{"formula": "Hf2CoSn", "sg": "P21/m", "case": "(010) surface, 5.4 Å film", "xc": "SevenNet-0 (machine-learned potential)", "E_surf [J/m^2]": 1.58}